## PtNiGa2 (P4/mmm), -1.2% biaxial strain in the (001) plane
PBE results
mean density of states in a window of roughly ±0.2 eV centred on EF: 0.452 states/eV per atom

## In2Ga2N3Sb (Pm)
PBE results
volumetric mass density: 6.409 g/cc
mean nearest-neighbor separation: 2.055 Å
unit-cell parameter a: 5.477 Å
b-axis length: 3.312 Å
unit-cell edge length c: 8.031 Å
lattice parameter β (conventional cell): 108.6 degrees

## KFe2Se2 (#139), at 1.5 GPa
PBE results
remark: doubtful
mean density of states in a window of roughly ±0.2 eV centred on EF: 0.508 states/eV per atom

## Sr2TiSnO6 (P4/mmm)
SCAN results
computed band gap: 2.29 eV